compound; space group; method; result
YPbRbO₃; No. 11; r2SCAN+rVV10; "effective hole mass 16° away from the [101] direction 1.4 m0; hole effective mass along b 4.7 m0; mh* (21° from a) 6.2 m0"
BiSm₃K₄S₈; No. 166; r2SCAN+rVV10; effective mass of holes in the a–b plane 1.3 m0
LuNbN2; P63/mmc; r2SCAN; "effective mass of holes in the a–b plane 0.068 m0; effective hole mass along the crystallographic c axis 1.5 m0"
KFeCO₇P; No. 4; r2SCAN+U; "hole effective mass along b 0.83 m0; hole effective mass along the a axis 22 m0"
C₁₂H₁₈O₇; No. 2; r2SCAN+rVV10; "hole mass mh at 6° off the b-axis 8.8 m0; mh* (18° from a) 17 m0; hole effective mass mh* at 19° from the (001) normal 29 m0"
NpCu₂Na₂Te₄; No. 2; r2SCAN+rVV10; "mh* (2° from a) 0.77 m0; effective hole mass 7° away from the [011̄] direction 4.6 m0; effective hole mass 16° away from the [011] direction 10 m0"
PuAg₂Tl₂Te₄; No. 12; r2SCAN+rVV10; "hole effective mass along b 0.36 m0; effective mass of holes at 3° to the c-axis 2.6 m0; hole mass 3° off the bc-plane normal 7.5 m0"
Li3BaReN3; R-3; r2SCAN; "effective mass of holes in the a–b plane 0.95 m0; effective hole mass along the crystallographic c axis 5.5 m0"
erythrosiderite (K₂FeCl₅·H₂O); -; r2SCAN+U; "hole effective mass along b 3.6 m0; hole effective mass along the a axis 12 m0; effective hole mass along the crystallographic c axis 39 m0"
Tl2SnF4; P21/m; r2SCAN; "hole effective mass along b 0.54 m0; hole effective mass along the a axis 2.4 m0; hole effective mass mh* normal to the (001) plane 6.4 m0"
rhombohedral BiBa₂SbO₆; -; r2SCAN; "effective mass of holes in the a–b plane 0.80 m0; effective hole mass along the crystallographic c axis 0.82 m0"
C₁₅H₉F₅N₂O; No. 2; r2SCAN+rVV10; "hole mass 24° off the bc-plane normal 4.4 m0; effective hole mass 14° away from the [101̄] direction 15 m0; hole effective mass mh* at 14° from the b* axis 38 m0"
C₁₄H₈Mn₂N₂O₁₀; No. 14; r2SCAN+rVV10; effective mass of holes at 2° to the c-axis 50 m0
Na₂CaVO₉P₂; No. 62; r2SCAN+U; "hole effective mass along b 11 m0; hole effective mass along the a axis 31 m0"
Li₂B₁₂H₁₂; No. 14; r2SCAN; "mh* (2° from a) 4.6 m0; hole effective mass along b 12 m0; hole effective mass mh* at 2° from the (001) normal 15 m0"
PuPaZn₂O₈; No. 65; r2SCAN; "hole effective mass along b 0.73 m0; effective hole mass along the crystallographic c axis 6.0 m0; hole effective mass along the a axis 12 m0"